DFT results

compound & symmetry & case & theory & remark & result \\
\hline
Li2HgGa2Cl6 & P-1, triclinic & - & r²SCAN+rVV10 & - & field gradient's asymmetry (Li) 0.33; field gradient Vzz (Hg) 9.04 ×10²¹ V/m²; field gradient's asymmetry (Hg) 0.45 \\
NbN in contact with CdZnTe2(001) & - & - & r²SCAN with HSE06 band edges & this method failed a lab check: a barrier's change between two contacts on one III–V crystal; this method failed a lab check: a barrier's change between two nitrides or other such compounds on Si or Ge & hole barrier 0.31 eV \\
vertical Bi2Se3/GaS heterostructure of monolayers & - & - & r²SCAN+rVV10 with HSE06 band edges & - & electron barrier from the lower sheet into the upper -1.954 eV \\
Hg2SO4 & P2/c, monoclinic & - & r²SCAN+rVV10 & - & field gradient Vzz (Hg) -46.3 ×10²¹ V/m²; field gradient's asymmetry (Hg) 0.08; quadrupole coupling size (Hg) 433 MHz; highest NQR line (Hg) 217 MHz \\
413 MAX phase AlTi4N3 & - & - & HSE06 with spin–orbit coupling & - & undoped Seebeck coefficient (a, 300 K) 1 μV/K; undoped Seebeck coefficient (c, 300 K) 9 μV/K; undoped Seebeck coefficient (c, 600 K) 6 μV/K; undoped Seebeck coefficient (c, 900 K) -1 μV/K \\
LaCo2In5 & Immm, orthorhombic & - & r²SCAN with spin–orbit coupling & - & orbital moments (spins along [1 0.08 0], Co) 0.102 μB \\
Ti3PdPt2In2Al & Amm2, orthorhombic & - & r²SCAN & - & field gradient Vzz (Pt) 19.2 ×10²¹ V/m²; field gradient's asymmetry (Pt) 0.36 \\
Ba3O2Cl & C2/m, monoclinic & - & r²SCAN+rVV10 & - & nearest neighbours (Ba–O) 2.45 Å; nearest neighbours (Ba–Cl) 3.21 Å \\
Rb2NiF6 & Fm-3m, cubic & free holes & HSE06 with spin–orbit coupling & The holes are so heavy that they may hop rather than move in bands, which the calculation assumes & Seebeck coefficient at 300 K (doping 1e+18 per cm³) 866 μV/K; Seebeck coefficient at 300 K (doping 1e+19 per cm³) 668 μV/K; Seebeck coefficient at 300 K (doping 1e+20 per cm³) 469 μV/K; Seebeck coefficient at 300 K (doping 1e+21 per cm³) 270 μV/K \\
Y2Pt2In & Cmmm & - & r²SCAN & - & field gradient Vzz (Pt) 37.4 ×10²¹ V/m²; field gradient's asymmetry (Pt) 0.84 \\
FrMnAtO6 & P312, trigonal & - & r²SCAN with spin–orbit coupling & - & orbital moments (spins along [−0.04 0 1], Mn) -0.019 μB; orbital moments (spins along [1 0 0.02], Mn) -0.018 μB \\
WPdPt2 & P4/mmm, tetragonal & - & r²SCAN & - & field gradient Vzz (W) 4.27 ×10²¹ V/m² \\
Ag3IrBr8 & R-3m, rhombohedral & 193Ir Mössbauer effect & r²SCAN+rVV10 & - & quadrupole splitting (Ir) 0.33 mm/s; field gradient Vzz (Ir) 2.14 ×10²¹ V/m²; field gradient's asymmetry (Ir) 0.00 \\
Ba2MnPt3Sb4 & P-4m2 & - & r²SCAN with spin–orbit coupling & - & magnetic anisotropy constant -0.055 MJ/m³; magnetic anisotropy energy -0.083 meV per magnetic atom \\
AuIrTe2 & R-3m & 193Ir Mössbauer spectrum & r²SCAN+rVV10 & - & quadrupole splitting (Ir) 2.52 mm/s; field gradient Vzz (Ir) 16.3 ×10²¹ V/m²; field gradient's asymmetry (Ir) 0.00 \\
21H-SiC & - & mobile electrons & HSE06 with spin–orbit coupling & - & Seebeck coefficient at 600 K (doping 1e+18 per cm³) -495 μV/K; Seebeck coefficient at 600 K (doping 1e+19 per cm³) -296 μV/K; Seebeck coefficient at 600 K (doping 1e+20 per cm³) -106 μV/K \\